Calculated properties

With LAK, we obtain for cubic ordered Ba0.5Sr0.5Pb3 (No. 225) (remark: doubtful: it includes the strain energy of another functional's geometry) an energy of mixing ΔE_mix (reference states: SrPb3 and BaPb3, both in space group Pm-3m) of 6.391 meV atom⁻¹.